We ran r2SCAN+rVV10//rev-vdW-DF2 on the reaction Ti(NH2)CpCl2* → Ti(NH2)CpCl* + Cl* on N/Ti-terminated TiN(100) (remark: the same calculation in rev-vdW-DF2 missed its lab check) and found that its activation energy from the adsorbed reactant is 0.15 eV.
We ran r2SCAN+rVV10 on a single Mn adatom on free-standing monolayer h-BN with one B monovacancy under 6% biaxial tensile strain (where it lands) (remark: this method missed its lab check) and found that its absolute out-of-plane displacement from the sheet mid-plane is 0.31 Å.
We ran r2SCAN+rVV10 on an unsupported (101) thin film of I41/amd anatase TiO2 with a thickness of 4 metal-atom layers (in-plane lattice relaxed, with areas as cut, bare) (remark: not checked against measurements; the k-mesh can miss a band edge) and found that its bulk-referenced electron affinity (average of the two surfaces) is 5.14 eV.
We ran r2SCAN+rVV10 on perovskite SrTiO3 with 4 Ba for Sr in 8 formula units (one quasi-random cell, (001) film clamped to the lattice of SrMoO3, space group Cc) (remark: not checked against measurements; for one orientation of the dopants) and found that its relative contribution of O orbitals to the VB edge is 0.99, its fraction of Ti character at the bottom of the conduction band is 0.92 and its fraction of O character at the bottom of the conduction band is 0.06.